Computed values

When glassy zirconium hafnium oxynitride (Zr0.59Hf0.41O1.854N0.098) is calculated with r2SCAN+rVV10 (remark: a learned potential made the glass), the density is 7.154 g/cc, the E-modulus is 149.516 GPa, the mean coordination of the cations is 6.411, the average nearest-neighbor bond length is 2.124 angstrom and the formation energy E_f is -3.578 eV per atom.